Simulation summary

crystal & case & method & lattice constant a [Å] & lattice constant b [Å] & mean distance to the nearest neighbour [Å] & height between the outermost atoms [Å] & shortest distance from Se to its first shell of neighbours [Å] & longest distance from Se to its first shell of neighbours [Å] \\
\hline
Sn$_{2}$ZrHfSe$_{8}$ & ultrathin sheet, uniaxially strained in-plane by -2.4%, normal to a shortest lattice vector & DFT-PBEsol & 7.537 & 12.94 & 2.675 & 3.205 & 2.659 & 2.744 \\